Within MACE-MPA-0 (machine-learned potential), Ru6Hf2C in Fm-3m is found to have a formation energy of -0.4 eV per atom.
ZnIn2SnAs4 in I-42m was studied in LDA, where its formation energy equals -0.2 eV per atom.
CrMoCo8 in P4/m was studied in PET-OMat-S (machine-learned potential), where its formation energy equals 0.1 eV per atom.
In2AuPt in P-3m1 was studied in vdW-DF-cx, where its formation energy equals -0.3 eV per atom.